Calculated properties

α′-CoFe
functional: PBEsol
density of states within about 0.2 eV of the Fermi level: 0.760 states/eV per atom
mean Fermi velocity: 3.704 10⁵ m/s
spin polarisation near the Fermi level: -59.31 %
shear modulus (Hill average): 98.68 GPa
Young's modulus (Hill average): 256.8 GPa
elastic constant C11: 290.4 GPa

TaN (space group P6$_3$mc)
functional: PBE
density of states within about 0.2 eV of the Fermi level: 0.207 states/eV per atom
mean Fermi velocity: 2.958 10⁵ m/s

Fe2PtPd (space group P4/mmm), -3% biaxial strain in the (100) plane
functional: optB86b-vdW
density of states within about 0.2 eV of the Fermi level: 0.662 states/eV per atom
mean Fermi velocity: 3.993 10⁵ m/s
spin polarisation near the Fermi level: -50.98 %
largest spin moment on one atom: 2.839 μB
energy relative to the unstrained cell: 23.40 meV/atom
mean in-plane stress, positive in tension: -9.717 GPa

BiSbO$_2$S$_2$ (space group Cmmm)
functional: r2SCAN
remark: doubtful
density of states within about 0.2 eV of the Fermi level: 0.142 states/eV per atom

Ta2AsP (space group Imm2), +3% uniaxial strain along [010]
functional: PBE
remark: doubtful: the average over energy may be far from the value at the Fermi level itself, and can even change the other way
density of states within about 0.2 eV of the Fermi level: 0.142 states/eV per atom

ordered Co$_2$Ge$_{0.5}$Si$_{0.5}$ (space group P$\bar{6}$m2)
functional: PW91
density of states within about 0.2 eV of the Fermi level: 1.047 states/eV per atom

MoCrN$_2$ (space group P$\bar{3}$m1), (0001) in-plane biaxial strain of +1%
functional: PBEsol
density of states within about 0.2 eV of the Fermi level: 0.666 states/eV per atom
mean Fermi velocity: 4.384 10⁵ m/s
energy relative to the unstrained cell: 3.791 meV/atom
mean in-plane stress, positive in tension: 6.817 GPa

AgNb (space group P4/nmm), (001) in-plane biaxial strain of +0.5%
functional: MS2
density of states within about 0.2 eV of the Fermi level: 0.760 states/eV per atom
mean Fermi velocity: 4.093 10⁵ m/s

HfTe2 (space group P-3m1), +1.2% uniaxial strain along [0001]
functional: PBE+D3(BJ)
density of states within about 0.2 eV of the Fermi level: 0.300 states/eV per atom
mean Fermi velocity: 5.135 10⁵ m/s
energy relative to the unstrained cell: 0.612 meV/atom
uniaxial stress, positive in tension: 0.576 GPa

GaAlTi$_2$O$_6$ (space group R3), (0001) in-plane biaxial strain of +1.5%
functional: PBEsol
density of states within about 0.2 eV of the Fermi level: 0.498 states/eV per atom
spin polarisation near the Fermi level: 99.85 %
largest spin moment on one atom: 0.874 μB
energy relative to the unstrained cell: 4.636 meV/atom
mean in-plane stress, positive in tension: 5.287 GPa

Mo$_4$W$_2$TaTi (space group P4/mmm)
functional: LDA
density of states within about 0.2 eV of the Fermi level: 0.560 states/eV per atom
shear modulus (Hill average): 114.1 GPa
Young's modulus (Hill average): 301.2 GPa
elastic constant C11: 419.8 GPa
elastic constant C12: 230.8 GPa
elastic constant C13: 181.3 GPa

MnP-type NiSi, (001) in-plane biaxial strain of -1.2%
functional: PBEsol
density of states within about 0.2 eV of the Fermi level: 0.275 states/eV per atom
energy relative to the unstrained cell: 3.453 meV/atom
mean in-plane stress, positive in tension: -3.733 GPa

ReTiTe$_4$ (space group P$\bar{6}$m2), pressure: 0.5 GPa
functional: PBEsol
density of states within about 0.2 eV of the Fermi level: 0.715 states/eV per atom
spin polarisation near the Fermi level: 1.81 %
largest spin moment on one atom: 0.194 μB

Pt$_3$CoFe$_4$ (space group I4/mmm)
functional: LDA
density of states within about 0.2 eV of the Fermi level: 0.905 states/eV per atom
spin polarisation near the Fermi level: -44.04 %
largest spin moment on one atom: 2.741 μB

TiSc$_3$N$_4$ (space group Pm$\bar{3}$m), (110) in-plane biaxial strain of -1.5%
functional: PBE
remark: doubtful
density of states within about 0.2 eV of the Fermi level: 0.164 states/eV per atom

CdCuS$_2$ (space group P$\bar{4}$m2), pressure: 4 GPa
functional: RPBE
density of states within about 0.2 eV of the Fermi level: 0.786 states/eV per atom
mean Fermi velocity: 2.919 10⁵ m/s